Q: What does RPBE give for the (10-11) surface of BiRh4Te7 [R3]?
A: The RPBE adsorption energy of C is 4.33 eV, the ΔE_CH3* (RPBE) is 1.00 eV and the DFT-RPBE adsorption energy of atomic carbon minus that of CH3 is 3.34 eV.

Q: What does RPBE give for the (0001) VNi3 surface [#194] (slab: large)?
A: The RPBE adsorption energy of C is 2.48 eV, the RPBE adsorption energy of O is -0.75 eV and the ΔE_C* − ΔE_O* (RPBE) is 3.24 eV.

Task: estimate the RPBE result for the (110) surface of TiIr4Zn3 [Im-3m].
Answer: RPBE adsorption energy of C 1.62 eV

Q: What does RPBE give for the (110) Hf2Rh2In surface [#127]?
A: The RPBE adsorption energy of C is 2.00 eV.

Q: What does RPBE give for Sc2Pd6B [#166] (slab: large)?
A: The RPBE adsorption energy of C is 3.80 eV, the ΔE_CH3* (RPBE) is 1.08 eV and the DFT-RPBE adsorption energy of atomic carbon minus that of CH3 is 2.72 eV.

Task: estimate the RPBE result for the (10-10) strontia surface [#194].
Answer: RPBE adsorption energy of C 4.34 eV

Task: estimate the RPBE result for the (11-21) NdIrIn surface [#189].
Answer: RPBE adsorption energy of C 2.47 eV

Q: What does RPBE give for the (101) surface of AcPdIn [Pnma]?
A: The RPBE adsorption energy of C is 2.99 eV, the ΔE_CH3* (RPBE) is 0.49 eV and the DFT-RPBE adsorption energy of atomic carbon minus that of CH3 is 2.50 eV.

Q: What does RPBE give for the (0001) Ba3La2Bi3 surface [#193]?
A: The RPBE adsorption energy of C is 2.43 eV, the ΔE_CH3* (RPBE) is 0.09 eV and the DFT-RPBE adsorption energy of atomic carbon minus that of CH3 is 2.34 eV.

Q: What does RPBE give for the (110) Heusler Ni2MnSn surface [#225]?
A: The RPBE adsorption energy of C is 2.04 eV, the RPBE adsorption energy of O is 0.05 eV and the ΔE_C* − ΔE_O* (RPBE) is 1.99 eV.

Task: estimate the RPBE result for the (10-10) PrNi5 surface [#191].
Answer: RPBE adsorption energy of C 1.45 eV, RPBE adsorption energy of O -1.38 eV and ΔE_C* − ΔE_O* (RPBE) 2.84 eV

Task: estimate the RPBE result for Cu4Si [P213] (remark: +3.24 eV on another face).
Answer: RPBE adsorption energy of C 3.49 eV

Task: estimate the RPBE result for the (001) BaRu2Ge2 surface [#139] (slab: large).
Answer: RPBE adsorption energy of C 2.64 eV, RPBE adsorption energy of O -0.27 eV and ΔE_C* − ΔE_O* (RPBE) 2.91 eV

Q: What does RPBE give for SrCa2SiO5 [#14] (remark: +5.35 eV on another face)?
A: The RPBE adsorption energy of C is 4.99 eV.

Q: What does RPBE give for the (001) surface of Ni2CuZn [P4/mmm] (slab: large)?
A: The RPBE adsorption energy of C is 0.91 eV, the RPBE adsorption energy of O is -0.10 eV and the ΔE_C* − ΔE_O* (RPBE) is 1.01 eV.

Task: estimate the RPBE result for the (01-12) Nd4O5Se surface [#164].
Answer: RPBE adsorption energy of C 4.18 eV

Q: What does RPBE give for the (0001) surface of Sr2IrGa3 [P-6m2]?
A: The RPBE adsorption energy of C is 3.12 eV.

Q: What does RPBE give for the (113) Ir3Pt19Cu2Si12 surface [#111]?
A: The RPBE adsorption energy of C is 3.04 eV.

Task: estimate the RPBE result for the (111) L12 Fe3Pt surface [#221].
Answer: RPBE adsorption energy of C 2.19 eV, RPBE adsorption energy of O -0.67 eV and ΔE_C* − ΔE_O* (RPBE) 2.87 eV

Task: estimate the RPBE result for the (001) AcNiIrGa2 surface [#129] (remark: relaxed again to a volume 10% larger than its try's).
Answer: RPBE adsorption energy of C 3.08 eV

Task: estimate the RPBE result for the (112) surface of Mn2Co2Ni2SnGe [P-4m2] (remark: relaxed again to a c axis 10% longer than its try's).
Answer: RPBE adsorption energy of C 1.99 eV, RPBE adsorption energy of O -0.16 eV and ΔE_C* − ΔE_O* (RPBE) 2.15 eV

Q: What does RPBE give for the (111) nickel digermanide surface [#225]?
A: The RPBE adsorption energy of C is 3.81 eV, the ΔE_CH3* (RPBE) is 0.71 eV and the DFT-RPBE adsorption energy of atomic carbon minus that of CH3 is 3.10 eV.

Task: estimate the RPBE result for the (041) Mg2NiB6 surface [#55].
Answer: RPBE adsorption energy of C 1.11 eV

Q: What does RPBE give for the (010) surface of Pd3BeAl2 [Cmmm]?
A: The RPBE adsorption energy of C is 3.75 eV, the ΔE_CH3* (RPBE) is 0.91 eV and the DFT-RPBE adsorption energy of atomic carbon minus that of CH3 is 2.84 eV.

Task: estimate the RPBE result for ZnGa5ZrN7 [P21] (remark: +2.20 eV on another face).
Answer: RPBE adsorption energy of C 3.27 eV

Q: What does RPBE give for the (211) Li4Ir7As6 surface [#229]?
A: The RPBE adsorption energy of C is 2.01 eV.

Q: What does RPBE give for the (010) β-zirconium monosilicide surface [#63]?
A: The RPBE adsorption energy of C is 2.24 eV.

Task: estimate the RPBE result for the (111) CeCoC2 surface [#38].
Answer: RPBE adsorption energy of C 2.32 eV, ΔE_CH3* (RPBE) -0.03 eV and DFT-RPBE adsorption energy of atomic carbon minus that of CH3 2.35 eV

Task: estimate the RPBE result for the (0001) diiron silicide surface [#164].
Answer: RPBE adsorption energy of C 2.37 eV, RPBE adsorption energy of O -0.20 eV and ΔE_C* − ΔE_O* (RPBE) 2.57 eV

Q: What does RPBE give for the (0001) ordered Fe3Sn0.5Ge0.5 surface [#187]?
A: The RPBE adsorption energy of C is 2.35 eV, the RPBE adsorption energy of O is -0.33 eV and the ΔE_C* − ΔE_O* (RPBE) is 2.68 eV.

Q: What does RPBE give for the (110) triiron silicide surface [#225]?
A: The RPBE adsorption energy of C is 1.33 eV, the RPBE adsorption energy of O is -0.62 eV and the ΔE_C* − ΔE_O* (RPBE) is 1.95 eV.

Task: estimate the RPBE result for the (101) LuCoSi surface [#62].
Answer: RPBE adsorption energy of C 2.02 eV